[DFT (LDA)] SnMoS4 (No. 187), neutral vacant S site (next to 3 Mo), 24-atom cell, from the pure elements: defect formation enthalpy ΔHf = 4.17 eV
[AM05] NaLiCu2O4 (No. 2), neutral vacant Cu site (site 1 of 2), 24-atom cell, from the pure elements (remark: doubtful: it includes the strain energy of another functional's geometry): defect formation enthalpy ΔHf = 4.74 eV